Calculated properties

Sn2InBi3Se8 (C2/m, monoclinic)
functional: r²SCAN+rVV10 shifted to the HSE06 gap
refractive index n for 589 nm light polarised at 39° to the c axis: 4.63
refractive index along the b axis at 589 nm: 5.24
principal refractive index at 589 nm (15° from a): 5.13

VMg2AcN4 (Pmn21, orthorhombic)
functional: r²SCAN shifted to the HSE06 gap
refractive index n_a at 589 nm: 2.57
refractive index along the b axis at 589 nm: 2.50
refractive index along the c axis at 589 nm: 2.51

C14H10ClNO6 (P-1, triclinic)
functional: r²SCAN+rVV10 shifted to the HSE06 gap
refractive index at 589 nm in a direction 45° from the b axis: 1.49
principal refractive index at 589 nm (16° from a): 1.91
refractive index n for 589 nm light polarised at 43° to the c axis: 2.12

RbNp(AsO4)2 (R-3)
functional: r²SCAN shifted to the HSE06 gap
ordinary refractive index at 589 nm: 1.77
refractive index along the c axis at 589 nm: 1.82